DFT results

- SrCaPBr (space group P4/mmm), (110) surface, 12.3 Å film: revPBE+D3 electron affinity 2.59 eV
- Mg₂ZnO₃ (space group P-3m1), (11-20) surface plane, 9.0 Å thick film: GGA-PBEsol electron affinity 3.35 eV
- CuPt-ordered In₀.₅Al₀.₅P (space group R3m), (11-20) surface plane, 4.0 Å thick film: GGA-PBEsol electron affinity 3.78 eV
- BaSeS₃ (space group P2₁/m), (001) surface plane, 13.6 Å thick film: LAK electron affinity 3.65 eV